Calculated properties

Compound	Space group	Case	Theory	Remark	Result
amorphous Ga-Zn oxide (Ga:Zn = 2:1)	-	H atom (of a hydroxyl; nearest O at 0.979 and 2.10 Å; its O has Ga at 1.87 Å (which has 4 O), Zn at 2.06 Å (4 O), Ga at 2.32 Å (6 O)) at an O vacancy holding two H (charge +2; as one H on metal and a hydroxyl; the missing O was bonded to 2 Ga and 1 Zn; nearest metals Ga at 1.7 Å, Zn at 2.0 Å, Ga at 2.5 Å, Zn at 2.9 Å and Ga at 3.1 Å)	LAK on r2SCAN geometries	such values missed their lab check, which had only other elements; a learned potential made the glass; includes a lasting rearrangement of the glass	quadrupole coupling C_Q of ²H 0.254 MHz; field-gradient asymmetry η 0.02
a-La2Si2O7	-	reaction Si-O + HBr → Si-Br + H-O of one molecule with one Si-O bond, one site picked for a low-lying product, d(Si–O) = 1.7 Å, ∠Si–O–Si = 140°, attacked Si bound to 4 O, leaving O to 2 Si	r2SCAN+rVV10	a learned potential made the glass; other bonds change too; the molecule splits at another bond first	zero-point correction to the reaction energy (from the free gas and the empty glass) 0.13 eV
Ti2CN	I41/amd	Mn migration by the vacancy mechanism, an ordered alloy, on Ti's site, paired with a vacancy of Ti	DFT-r2SCAN	not checked against measurements	solute-vacancy binding energy (positive if they attract) 0.21 eV
monoclinic gallium sesquioxide	-	(Ca(Ga) + Fe(Ga)) complex, charge -1, spin 5/2, on the Ga site with 6 O at a mean 2.00 Å and the Ga site with 6 O at a mean 2.00 Å, about C1 symmetry, nucleus: O with 2 Ga at 1.83 to 1.85 Å and 1 Fe at 1.99 Å, 1.99 Å from the atom with the most spin	r2SCAN on HSE06 geometries	in a test radical the isotropic part was over 25% off the all-electron value	isotropic ¹⁷O hyperfine coupling a -18.0 MHz; axial ¹⁷O hyperfine coupling b (A∥ = a + 2b) -1.85 MHz
alpha-Al2O3	R-3c	Hf on Al's site next to Zr on Al's site, charge -1, spin 1/2, about C1 symmetry, nucleus: Zr with 6 O at 2.08 to 2.23 Å, part of the defect and with the most spin	r2SCAN on HSE06 geometries	not checked against measurements	quadrupole coupling eQVzz/h of ⁹¹Zr 32.1 MHz
a-SiO2 on a-InGaZnO4	-	Zn atom (bonded to 4 O at 1.92 to 2.19 Å; 3.3 Å from the defect's centre; 6.2 Å into the amorphous InGaZnO4 from the interface) at an O vacancy with added 2 H (charge +4; 6.0 Å into the amorphous InGaZnO4 from the interface) in a stack	r2SCAN ΔSCF on HSE06 geometries	atoms' shifts narrowly missed their lab check; one small model of the interface; includes a wider rearrangement of the stack; an unsure alignment; the passivant doesn't stay bonded at the defect	core-level Zn 2p binding-energy shift (relative to the mean line inside the amorphous InGaZnO4 without the defect) 0.61 eV
amorphous indium zinc oxide with an atomic In:Zn ratio of 1:1	-	O atom (bonded to 4 In at 2.03 to 2.32 Å), no defects, quench #6	DFT-r2SCAN	such values missed their lab check; a learned potential made the glass	quadrupole coupling C_Q of ¹⁷O -4.52 MHz; field-gradient asymmetry η 0.43
trisilylamine adsorbed on amorphous HfO2 with 6.7 F per nm²	-	molecularly adsorbed at 0.84 per nm²	r2SCAN+rVV10	not checked against measurements; one small patch, and a learned potential made the glass; the surface is metastable, as it has a lower form	adsorption energy (negative if bound) -1.08 eV
HfZrO4	Pc	C on O's site next to La on Zr's site, an ordered alloy, in its lowest form at each charge	DFT-HSE06	the supercell may bias an open shell's anisotropy; its two charges lie on unlike sites or axes; a charge isn't stable at this strain; not checked against measurements	transition level above the valence band top at +2% biaxial strain in the (001) plane (+1/0) 3.550 eV; transition level above the valence band top at +1% strain under uniaxial stress along [100] (+1/0) 3.352 eV
β-trisilicon tetranitride	P63/m	Tc(Si), charge +1, spin 1, about Cs symmetry, nucleus: Si with 4 N at 1.71 to 1.75 Å, 3.13 Å from the atom with the most spin	PBEsol on HSE06 geometries	-	net spin on the atom (in its Voronoi cell) 0.009 electrons
the gas-phase oxidative addition IrH(CO)3 + SiH2Cl2 → IrH(SiH2Cl)Cl(CO)3	-	-	ωB97M-V//ωB97X-D3(BJ)	this method missed its lab check on activation energies	activation enthalpy at 298 K (from separated reactants, singlet path) 50.4 kJ/mol
the reaction Rh(EtCp)(CO)2* → Rh(EtCp)(CO)* + CO* on Rh(111) precovered with 1.3 (EtCp) per nm²	-	1.57 nm² cell	harmonic transition-state theory on r2SCAN+rVV10//rev-vdW-DF2	the same calculation in rev-vdW-DF2 missed its lab check on clean surfaces' barriers; the slab's lower magnetic state isn't used; may be too fast, as any rise to the separated fragments isn't counted	log10 of the forward rate constant in s⁻¹ (200 °C) 11.8; log10 of the forward rate constant in s⁻¹ (300 °C) 11.9; log10 of the forward rate constant in s⁻¹ (400 °C) 12.0; log10 of the reaction probability per collision from the gas (300 °C, if the layer doesn't block it) 0.0
Y-doped AlN (P63mc, 2.78% of Al sites substituted, 1.3×10²¹ cm⁻³)	-	periodically doped with neutral impurities, r2SCAN cell parameters from before doping, excluding SOC	LAK on r2SCAN geometries	not checked against measurements	mean energy of the Y d level in the conduction band (above the valence band edge) 6.21 eV; bottom of the Y d level in the conduction band (above the valence band edge) 5.79 eV; top of the Y d level in the conduction band (above the valence band edge) 6.83 eV; filling of the Y d level in the conduction band 0.0 %; share on Y of the Y d level in the conduction band 49 %
clean (-111) face of ZrO2 in the monoclinic phase	-	surface Zr atom (bonded to 6 O, and to Cl of the adsorbate; 1.1 Å below the adsorbate-free surface's top heavy atom; one of 2 alike) beside intact adsorbed AlCl3, surface coverage 0.75 nm⁻²	r2SCAN ΔSCF on r2SCAN+rVV10 geometries	its lab check passed, but had no case like this; its calibration, in a metal, may not carry over; at best metastable, as a reacted form is lower; less sure for a transition metal in a compound	core-level Zr 3d5/2 binding energy (from the vacuum level of the adsorbate-free surface, calibrated to one measured line) 186.88 eV
B1 magnesium monoxide	-	(Sc(Mg) + Ti(Mg)) complex, charge 0, spin 3/2, about C2v symmetry, nucleus: Ti with 6 O at 2.17 to 2.23 Å, part of the defect and with the most spin	DFT-HSE06	transition-metal guests' couplings missed their lab check; the orbital term is left out, and may be large	axial ⁴⁷Ti hyperfine coupling b (A∥ = a + 2b) -1.75 MHz
OCH3-functionalized α-cristobalite SiO2(101) (4.9 groups/nm²)	-	Al atom (in AlCl2; bonded to 2 Cl, and to 2 O of the surface) of reacted AlCl3 (split into AlCl2 (on O) and CH3Cl (with CH3 from the slab, with no bond to the surface)), surface coverage 0.61 nm⁻²	r2SCAN ΔSCF on r2SCAN+rVV10 geometries	not checked against measurements; other products may be lower	core-level Al 2p3/2 binding-energy shift (relative to Al bonded to 3 Cl in gaseous AlCl3) -2.84 eV; initial-state part of the Al 2p3/2 shift (relative to Al bonded to 3 Cl in gaseous AlCl3) -2.11 eV; final-state (screening) part of the Al 2p3/2 shift (relative to Al bonded to 3 Cl in gaseous AlCl3) -0.73 eV
solid Cr(C10H14O)(CO)3 (C10H14O has SMILES CCOCCc1ccccc1)	-	crystal of discrete molecules packed in P21/c, 4 f.u. in the primitive cell	rev-vdW-DF2	this method missed its lab check on differences between like compounds	change in zero-point energy on sublimation -4.3 kJ/mol
gaseous Sc(CH3NC(CH2)NCH3)(Me-amd)2	-	Me-amd: N,N'-dimethylacetamidinate	ωB97M-V//ωB97X-D3(BJ)	-	ground-state spin multiplicity 2
2nd intermediate of Si-O scission in SiO2 wet etching (etchant H3PO4, water solvent, cluster model SiF3-OSi(OH)3)	-	1 further explicit water, etchant at 1 mol/L, associative path; at this point: adduct	B3LYP-D4/C-PCM	-	Si-O distance (bond to the leaving group) 1.708 Å
interstitial oxygen close to the interface of SiO2 with the (11-20) face of 4H-SiC	-	1.4 Å into the 4H-SiC from interface 1, bonded to 2 Si at charge +2, bonded to 3 Si at charge -2	DFT-r2SCAN	one site in one model; one charge is only metastable; includes a wider rearrangement of the stack; its rebonding leaves an atom further out short of a bond; the defect moves or rebonds away from this site; the same calculation in HSE06 missed its lab check	transition level above valence band of 4H-SiC (+2/+1) -0.33 eV
amorphous In-Ga-Zn oxide (In:Ga:Zn = 2:1:1)	-	In atom (bonded to 6 O at 2.15 to 2.35 Å), defect-free, quenched sample 8	HSE06 on r2SCAN geometries	such values missed their lab check, which had only other elements; a learned potential made the glass	quadrupole coupling C_Q of ¹¹⁵In -143 MHz
Al- and P-codoped o-Hf0.5Zr0.5O2 (Pca2₁), Al at 3.12% and P at 3.12% of the cation sublattice	-	mechanically free, single Hf15Zr15AlPO64 SQS, monodomain, long axis as 1, polarization as 3, sign of P taken from the fluorite reference	DFT-HSE06	not checked against measurements	piezoelectric constant d33,f of a clamped film (along c) -4.48 pm/V
α-quartz germanium(IV) oxide	-	Nb(Ge)	DD-RSH-CAM	-	distance from the Nb atom to its nearest neighbour, O (charge +1) 1.81 Å; displacement of the Nb atom from the lattice site (charge +1) 0.06 Å; distance from the Nb atom to its nearest neighbour, O (charge 0) 1.89 Å; displacement of the Nb atom from the lattice site (charge 0) 0.05 Å; distance from the Nb atom to its nearest neighbour, O (charge -1) 1.86 Å; displacement of the Nb atom from the lattice site (charge -1) 0.21 Å
Al6Re	Cmcm	Al excess of 0.2 at.%	RPBE + transition-state theory with r2SCAN vibrations	the same calculation in r2SCAN missed its lab check on diffusion in compounds; a lower path may exist; may depend on the cell's size	Arrhenius activation energy at 300 °C of the net-transport (not tracer) diffusivity of Re (along c) 3.57 eV; log10 of the net-transport (not tracer) diffusivity of Re in cm²/s at 100 °C (along c) -50.9; log10 of the net-transport (not tracer) diffusivity of Re in cm²/s at 300 °C (along c) -34.0; log10 of the net-transport (not tracer) diffusivity of Re in cm²/s at 400 °C (along c) -29.4
elementary step MoO2F2* → MoOF2* + O* on Si-covered Mo(110) with 10.7 preadsorbed Si atoms per nm²	-	A = 1.12 nm²	harmonic transition-state theory on RPBE//rev-vdW-DF2	the barrier may be too high, as the path starts above the reactants' lowest state; may be too fast, as any rise to the separated fragments isn't counted	log10 of the reaction probability per collision from the gas (300 °C) -4.9
F loss from WOF4* to give WOF3* and F* on the Si-terminated (112) facet of tetragonal-phase WSi2 already carrying 12.1 O adatoms per nm²	-	A = 1.24 nm²	RPBE//rev-vdW-DF2	the surface itself rearranges; an adsorbed state may be short-lived; it may split as it lands; the barrier may be too high, as the path starts above the reactants' lowest state; the layer rearranges into a higher form than its reference, and a lower one may exist; may include a further rebuilding of the surface; DFT didn't follow the whole path; an earlier saddle may be higher; the reactant is unbound in this method, so this means little	activation barrier from the adsorbed reactant 0.89 eV
diamond cubic elemental silicon	Fd-3m	(Au(Si) + In(Si)) complex, charge 0, spin 1, about C3v symmetry, nucleus: Si with 3 Si at 2.34 to 2.36 Å and 1 Au at 2.40 Å, 2.4 Å from the atom with the most spin, mean of 3 alike	DFT-HSE06	the ground state is unsure	net spin on the atom (in its Voronoi cell) 0.248 electrons; net s spin on the atom (in its PAW sphere) 0.010 electrons; net p spin on the atom (in its PAW sphere) 0.093 electrons; net d spin on the atom (in its PAW sphere) 0.004 electrons
amorphous indium zinc oxide with an atomic In:Zn ratio of 5:1	-	In atom (neighbours O at 2.04, 2.11, 2.15, 2.19 and 2.55 Å; nearest metal In at 3.21 Å; 2.26 Å from the defect) at an O vacancy with one H 2.6 Å away (charge 0; as H on metal; the missing O was bonded to 3 In; the metals nearest to the vacant site are In at 2.0 Å, In at 2.1 Å, In at 2.3 Å, Zn at 3.3 Å and Zn at 3.3 Å)	DFT-r2SCAN	not checked against measurements; a learned potential made the glass; it may ionize in a larger cell; this method's Ga and In couplings were 30 to 70% too small in two measured radicals; the isotropic part lacks core polarization; this form is never the stable one in HSE06	isotropic ¹¹⁵In hyperfine coupling 403 MHz; principal ¹¹⁵In hyperfine value (smallest in size) 392 MHz; principal ¹¹⁵In hyperfine value (middle in size) 394 MHz; principal ¹¹⁵In hyperfine value (largest in size) 422 MHz
complexation of [La(H2O)9]³⁺ by C10H12N2O8⁴⁻ in aqueous solution, forming [La(C10H12N2O8)(H2O)3]⁻ and releasing 6 H2O	-	ligand, in any protonation state: ethylenediaminetetraacetate	ωB97M-V/SMD//B3LYP-D4 with 12 explicit outer waters	this method missed its lab check; the method's mean absolute error on like measurements is 2.5 log units	log10 of the binding constant at 25 °C 27.8; standard Gibbs energy of reaction at 25 °C -158.5 kJ/mol
amorphous In-Ga-Zn oxide (In:Ga:Zn = 1:1:2)	-	Zn atom (neighbours O at 1.88, 1.89 and 1.95 Å; nearest metal Ga at 2.95 Å; 2.3 Å from the defect) at an O vacancy (charge +2; the missing O was bonded to 1 Ga and 3 Zn; nearest metals Zn at 2.2 Å, Zn at 2.3 Å, Zn at 2.3 Å, Ga at 2.7 Å and Zn at 3.2 Å)	LAK ΔSCF on r2SCAN geometries	not checked against measurements; a learned potential made the glass; without the cell's charged background, about 0.2 eV higher per unit of positive charge	core-level Zn 2p binding-energy shift (relative to its element's mean in the defect-free film) 0.93 eV
H2 adsorbed on CH2CHCH2-precovered Ru(0001) with 2.9 CH2CHCH2 per nm²	-	A = 1.02 nm²	rev-vdW-DF2	-	net Bader charge on the adsorbate -0.09 e; work function change on adsorption -0.07 eV; highest harmonic wavenumber of the adsorbate 2151 cm-1
amorphous indium gallium oxide with an atomic In:Ga ratio of 1:5	-	O atom (bonded to 3 Ga; 2.98 Å from the defect) at interstitial H (charge -1; as a hydroxyl; nearest metals Ga at 2.2 Å, Ga at 2.4 Å, In at 2.7 Å, In at 3.0 Å and Ga at 3.2 Å)	HSE06 on r2SCAN geometries	such values missed their lab check; a learned potential made the glass; metals trap two of the electrons, and in HSE06 such forms are almost never as stable as charge +1; includes a lasting rearrangement of the glass; the sign means little, as η is near 1	quadrupole coupling C_Q of ¹⁷O -5.18 MHz